DFT results

According to r²SCAN, monoclinic Au2In2Se3S in C2, No. 5 (remark: signs depend on the cell's orientation) has a second-harmonic coefficient (d16) of 44.9 pm/V, a second-harmonic coefficient (d14) of -28.9 pm/V, a second-harmonic coefficient (d23) of -25.4 pm/V and a second-harmonic coefficient (d22) of 16.9 pm/V.

According to r²SCAN, Ba2ZnIrO6 in Fm-3m (at 600 K) has a lattice thermal conductivity of 2.2 W/(m K), an isotopically pure lattice thermal conductivity of 2.2 W/(m K), a lattice thermal conductivity in 100 nm grains of 1.9 W/(m K), a lattice thermal diffusivity of 0.74 mm²/s, an isochoric heat capacity of 2.96 MJ/(m³ K) and a heat capacity weighted anharmonic linewidth percent of frequency of 5.8.

According to r2SCAN+U, CaMo2O4 in Pmmn (at 600 K) has a median speed (heat carriers along the worst direction) of 2.4 km/s and a median lifetime (heat carriers along the worst direction) of 6.4 ps.

According to r2SCAN + spin-orbit coupling, electron transport in monoclinic Sc2Te3 in P2_1/m, No. 11 (remark: The undoped crystal's own electrons and holes change the coefficient by 10 μV/K or more up to 10¹⁸ per cm³ at 300 K, up to 10¹⁹ at 600 K and up to 10²⁰ at 900 K, and the second set's often at heavier doping and lower temperature too. Those values, of which some even have their sign reversed, hang on the gap, and on giving electrons and holes the same relaxation time. r2SCAN usually makes a gap too narrow. HSE06 gives these bands a gap of 0.56 eV) has a Seebeck coefficient at 300 K (doping 1e+18 per cm³) of -442 μV/K, a Seebeck coefficient at 300 K (doping 1e+19 per cm³) of -380 μV/K, a Seebeck coefficient at 300 K (doping 1e+20 per cm³) of -201 μV/K and a Seebeck coefficient at 300 K (doping 1e+21 per cm³) of -63 μV/K.

According to r2SCAN+U, triclinic FeSc2VO6 in P1, No. 1 has a vibrational free energy (50 K) of 67 meV/atom, a vibrational free energy (100 K) of 66 meV/atom, a vibrational free energy (200 K) of 59 meV/atom, a vibrational free energy (298 K) of 45 meV/atom, a vibrational free energy (600 K) of -34 meV/atom and a vibrational free energy (1000 K) of -196 meV/atom.

According to r2SCAN+U, β-CrPO4 in Cmcm (at 300 K) has a cubic forces at classical thermal displacements percent of harmonic of 12, a four phonon percent of heat carrying phonons scattering of 3 and a tunnelling percent of conductivity of 1.

At the r²SCAN level, tetragonal Be2SeS in I-42d, No. 122 (absolute temperature 600 K) shows a lattice thermal conductivity within one 100 nm grain (a) of 11 W/(m K), a lattice thermal conductivity within one 100 nm grain (b) of 11 W/(m K) and a lattice thermal conductivity within one 100 nm grain (c) of 12 W/(m K).

According to r2SCAN and r2SCAN+rVV10, AgAsSe3F6 in C2/m has a highest polar longitudinal frequency of 716 cm-1.